DFT results

compound, space group, case, method, result, lab value
tetragonal TiMgO3, No. 99, -, r2SCAN meta-GGA, density 3.221 g/cm³; mean distance to the nearest neighbour 1.878 Å; lattice constant a 3.694 Å; lattice constant c 4.539 Å; mean distance from the Ti site to its 5 nearest neighbours 1.903 Å, "TiMgO3 (hexagonal, R-3): density 3.91 g/cm³"
triclinic Cd4Se2STe, No. 1, "P1 ordering, 80% unlike pairs", r2SCAN meta-GGA, density 5.400 g/cm³; mean distance to the nearest neighbour 2.624 Å; lattice constant a 8.366 Å; lattice constant b 8.368 Å; lattice constant c 8.734 Å, -
hexagonal WGe2, No. 180, -, r2SCAN meta-GGA, density 12.08 g/cm³; mean distance to the nearest neighbour 2.648 Å; lattice constant a 4.813 Å; lattice constant c 6.768 Å; mean distance from the W site to its 10 nearest neighbours 2.727 Å, "WGe2 (MoSi2 type, I4/mmm): density 12.1 g/cm³ (X-ray density, Ge-rich limit of homogeneity range, X-ray powder diffraction)"
monoclinic Li2N2C2SO, No. 6, -, rev-vdW-DF2, density 1.575 g/cm³; mean distance to the nearest neighbour 1.451 Å; lattice constant a 4.027 Å; lattice constant b 5.855 Å; lattice constant c 5.310 Å; β of the conventional cell 106.3 °, -